Simulation summary

[HSE] rock-salt lead selenide, lead-site indium (InPb) (remark: spin-orbit coupling matters here, and is left out; this method missed its lab check): transition level above valence band (+1/-1) = 0.56 eV, transition level below conduction band (+1/-1) = 0.16 eV
[rev-vdW-DF2] subsurface Si migration toward the (111) surface of Ir, 1.7 Si atoms/nm², from its most stable site 2.15 to 4.3 Å deep to that on the surface (remark: not checked against measurements; metastable, as a structure with a displaced host atom lies over 1 eV lower; the saddle leads to a state with a displaced host atom; not the effective barrier, as the route passes a lower minimum that would trap the atom): energy of the saddle point relative to the starting site (without zero-point energy) = 0.05 eV
[r²SCAN+rVV10] Ta₃N₅ glass, one He atom, at one cell's bottleneck, in a ring of 4 Ta and 4 N atoms, centred 1.82 Å from the nearest atom of the undisturbed glass, closest contact He to N 2.04 Å (remark: a learned potential made the glass): length of the hop over the barrier = 5.9 Å, largest net move of an atom of the glass in the hop over the barrier = 0.1 Å, barrier of that single hop from its shallower side (at coarser settings) = 1.19 eV, barrier of that single hop from its deeper side (at coarser settings) = 1.53 eV
[rev-vdW-DF2] NH₂/NH-terminated β-Si₃N₄(0001) (6.0 NH₂ nm⁻², 6.0 NH nm⁻²), band of the Si-N stretch of NH2 bonded to Hf and Si (one mode per cell) at the reacting site after the step N-Hf(NH2)(NMe2)2* + NH3 → N-Hf(NH2)2(NMe2)* + HNMe2 (earlier: Hf(NMe2)4 binds at N-H and loses NMe2 as HNMe2, then NH3 replaces the grafted group's NMe2 with NH2, releasing HNMe2), 1.5 nm² cell (remark: the product may have lower forms): mean length of the stretching bonds = 1.770 Å
[HSE] (V_O + 2F) defect near the interface of Si₄O₅N₂ with the Si(001) substrate, 0.6 Å into the amorphous Si4O5N2 from interface 1 (remark: one site in one model; its depth differs with its charge; not checked against measurements): binding energy (positive if bound) relative to 2 free F atoms (charge 0 before and after) = 11.25 eV, binding energy (positive if bound) relative to 2 free F atoms (Fermi level at the VBM of Si) = 11.25 eV, binding energy (positive if bound) relative to 2 free F atoms (Fermi level at mid-gap of Si) = 11.25 eV, binding energy (positive if bound) relative to 2 free F atoms (Fermi level at the CBM of Si) = 11.25 eV
[rev-vdW-DF2] hydroxylated m-ZrO₂(001) with 7.5 bridging OH/nm², band of the symmetric C-H stretch of CH3 bonded to Si (3 modes per cell) at the reacting site after the step O-H* + SiMe3(NMe2) → O-SiMe3* + HNMe2, 1.1 nm² cell (remark: not checked against measurements; the product may have lower forms): infrared intensity (per cell, field normal to the surface) = 1.5 km/mol
[r²SCAN] tantalum nitride in #225, freestanding 2.2 nm thick membrane with (100) surface orientation, made, 10 atomic layers, 300 K, current along [011], by projection on atomic spheres: share of the ballistic conductance (layer 7 from the top, Ta/N) = 8.7 %, share of the ballistic conductance (layer 8 from the top, Ta/N) = 9.5 %, share of the ballistic conductance (layer 9 from the top, Ta/N) = 11.4 %, share of the ballistic conductance (layer 10 from the top, Ta/N) = 10.9 %
[rev-vdW-DF2] pristine Ta(110), ordered monolayer of the phosphonic acid C11H25O4P (R-PO(OH)2 → RPO3H* + ½ H2, R = 11-hydroxyundecyl), 4.35 molecules per nm², 1 per cell (remark: this kind of calculation missed its lab check; such tilts were far too large): tilt of the tails from the surface normal = 38 degrees
[r²SCAN] ZnO in P63mc, wurtzite structure, in tension along [10-11], other stresses relaxed (remark: not checked against measurements): engineering tensile strain at the peak stress = 20 %
[HSE06 (partly with r²SCAN force constants) + T-matrix] B3 aluminum arsenide, copper interstitial (Cuᵢ), charge +1 (remark: not checked against measurements; the defect's scattering is probably a little low; a charged defect's resonance can depend on the cell's size): lowest resonant phonon-scattering frequency (sharp or broad, from the scattering phase shifts) = 1.9 THz
[r²SCAN-D4/SMD//B3LYP-D4] H₃PO₄-induced splitting of Y(OH)₂(H₂O)-OY(OH)₂(H₂O) (Y₂O₃ model cluster) at its Y–O bond under aqueous conditions, 3 further explicit waters, etchant at 1 mol/L, a path on which the metal first binds the new group (remark: this method missed its lab check; in ωB97M-V/SMD it lies below a neighboring minimum, so is no barrier from that side; includes the metal's uptake of water; the metal may hold too few waters; forms with a further bridge, which can be much lower, were left out): Gibbs energy of the second transition state relative to the separated reactants (Y-O forms and H transfer, 25 °C) = -149.2 kJ/mol, Gibbs energy of the third transition state relative to the separated reactants (Y-O breaks, 25 °C) = -144.1 kJ/mol
[ωB97M-V/SMD//B3LYP-D4] the aqueous cleavage of the Si-C bond of SiF3-CH2CH2SiH3 (a cluster model of SiC or SiCO) by F⁻, 3 further explicit waters, etchant at 1 mol/L, associative path (remark: this method missed its lab check): Gibbs energy barrier at 25 °C (largest rise from the reactants or any minimum reached first, even off the path) = 123.7 kJ/mol, log10 of the Eyring rate per bond in s⁻¹ (25 °C, 1 mol/L of etchant) = -8.9, log10 of the second-order Eyring rate constant per bond in L mol⁻¹ s⁻¹ (25 °C, dilute limit) = -8.2
[harmonic transition-state theory on RPBE//rev-vdW-DF2] the reaction Ni(EtCp)2* → Ni(EtCp)* + (EtCp)* on Al-terminated Ni2Al3(10-11) (remark: DFT didn't follow the whole path; the saddle is mainly another motion than the bond's breaking): log10 of the forward rate constant in s⁻¹ (200 °C) = 2.2, log10 of the forward rate constant in s⁻¹ (300 °C) = 4.2, log10 of the forward rate constant in s⁻¹ (400 °C) = 5.6, log10 of the backward rate constant in s⁻¹ (300 °C, per site at unit coverages) = -20.2, log10 of the reaction probability per collision from the gas (300 °C) = -10.2
[r²SCAN-D4/SMD//B3LYP-D4] wet-etch reaction in which aqueous NH₂O⁻ breaks the Si-Si bond of silicon modeled as a SiH(SiH₃)(OH)-SiH₃ cluster, 3 further explicit waters, etchant at 1 mol/L, associative path (remark: this method missed its lab check): Gibbs energy barrier at 25 °C (largest rise from the reactants or any minimum reached first) = 44.8 kJ/mol, log10 of the Eyring rate per bond in s⁻¹ (25 °C, 1 mol/L of etchant) = 4.9
[LAK on r²SCAN geometries] amorphous multicomponent oxide with In, Ga and Zn cations in a mole ratio of 1:1:2, Ga atom (neighbours O at 1.86, 1.93, 2.01 and 2.02 Å; H at 1.64 Å; nearest metal Zn at 3.11 Å; 1.64 Å from the defect) at interstitial H (charge -1; as H on metal; nearest metals Ga at 1.6 Å, In at 2.2 Å, Zn at 2.6 Å, Zn at 2.7 Å and Ga at 3.6 Å) (remark: such values missed their lab check; a learned potential made the glass; usually not the lowest form at this charge; includes a lasting rearrangement of the glass): quadrupole coupling C_Q of ⁷¹Ga = -16.7 MHz, field-gradient asymmetry η = 0.44
[RPBE//r²SCAN+rVV10] ScF₃ bulk phase in Pm-3m, etch reaction ScF3(s) + 3 H2O(g) → Sc(OH)3(g) + 3 HF(g) (remark: only r2SCAN+rVV10 has a lab check's verdict): overall reaction energy per atom removed = 4.46 eV
[ωB97M-V/C-PCM//B3LYP-D4] reaction of the HF₂⁻ anion with Sc(OH)₂(H₂O)–OSc(OH)₂(H₂O) (model compound for Sc₂O₃) that cleaves the Sc–O linkage in water, 3 further explicit waters, etchant at 1 mol/L, a path on which the metal first binds the new group (remark: this method missed its lab check; includes the metal's uptake of water; the metal may hold too few waters; forms with a further bridge, which can be much lower, were left out): Gibbs energy of the product complex relative to the separated reactants (25 °C) = -152.9 kJ/mol
[r²SCAN] near-interfacial O_i defect in an a-Al₂O₃/a-In₃GaZn₂O₈ stack, 3.6 Å into the amorphous Al2O3 from interface 1, bonded to 1 Al + 1 In + 1 O at charge +1, bonded to 3 Al at charge -2, Fermi level at the VBM of amorphous In3GaZn2O8, against O2 molecules (remark: one site in one model; its depth differs with its charge; not checked against measurements): formation energy (charge +1) = 1.26 eV
[rev-vdW-DF2//r²SCAN+rVV10] hydroxylated cubic bixbyite Y₂O₃(111) (initial bridging OH density 3.1 nm⁻²) at an adsorbed HCl coverage of 4.1 nm⁻², reaction HCl(g) → HCl(surface, split or whole), 1.94 nm² cell (remark: not checked against measurements; a rebuilt layer, which a real surface needn't reach): mean reaction energy (from zero up to this coverage) = -1.93 eV, mean reaction energy (from 3.1 per nm² up to this coverage) = -1.22 eV
[rev-vdW-DF2] individual fluorine adatom on the surface of monolayer 1T-HfS₂ (remark: the same calculation in r2SCAN+rVV10 missed its lab check on barriers): hopping diffusion barrier in the easiest direction = 0.800 eV
[rev-vdW-DF2] CH₂CHCH₂-precovered Rh(211) (2.8 CH₂CHCH₂ per nm²) with adsorbed O₂, 1.07 nm² cell (remark: this method missed its lab check on clean surfaces): adsorption energy (negative if bound) = -1.93 eV
[r²SCAN] amorphous In-Zn-O with In:Zn = 2:1, In atom (bonded to 6 O; to 5 O without the defect; 3.24 Å from the defect) at interstitial H (charge -1; as a hydroxyl; nearest metals Zn at 2.4 Å, In at 2.6 Å, In at 2.7 Å, Zn at 2.8 Å and In at 2.9 Å) (remark: not checked against measurements; a learned potential made the glass; it may ionize in a larger cell; metals trap two of the electrons, and in HSE06 such forms are almost never as stable as charge +1; includes a lasting rearrangement of the glass; without the cell's charged background, about 0.2 eV higher per unit of positive charge; with the core hole its sign may differ): initial-state In 1s binding-energy shift (relative to its element's mean in the defect-free film) = 0.18 eV, initial-state In 1s binding-energy shift (relative to the same atom without the defect) = 0.21 eV
[ωB97X-D3(BJ)] reactant complex (RC) of the protolysis Zr(CH₃O)₃Cl(g) + CH₃OH(g) → Zr(CH₃O)₄(g) + HCl(g), singlet: H-Cl distance (bond that the reaction forms) = 2.61 Å, H-Cl Mayer bond order (bond that the reaction forms) = 0.03
[HSE] magnesium oxide in #225, sodium–sodium defect pair (NaMg–NaMg), charge -1, spin 1/2, about C2v symmetry, nucleus: O with 4 Mg at 2.00 to 2.07 Å and 2 Na at 2.21 Å, 3.37 Å from the atom with the most spin (remark: HSE06, which gave the structure, may spread the hole too far): isotropic ¹⁷O hyperfine coupling a = -2.27 MHz, axial ¹⁷O hyperfine coupling b (A∥ = a + 2b) = -4.87 MHz, quadrupole coupling eQVzz/h of ¹⁷O = -0.90 MHz, field-gradient asymmetry η = 0.73, net spin on the atom (in its Voronoi cell) = 0.029 electrons, net s spin on the atom (in its PAW sphere) = 0.001 electrons